Calculated properties

CsAsCl4 in P21, No. 4 by hybrid DFT (HSE06) -> calculated min. direct gap 3.72 eV, calculated E_gap with SO coupling 3.69 eV
SrO3 in Aea2 by hybrid DFT (HSE06) -> calculated min. direct gap 4.40 eV
CuInSnS4 thiospinel in Imma, No. 74, (001)-oriented surface by DFT (r2SCAN) -> E_surf 0.4 J/m2
ZrMoAl in Imma by DFT (r2SCAN) -> E_form -0.4 eV/atom